1. NaK2TlBr4 (space group Cmmm): AM05 (remark: doubtful: it includes the strain energy of another functional's geometry) energy of mixing from NaTl3Br4 and NaK3Br4 in the Cmmm structure -2.724 meV/atom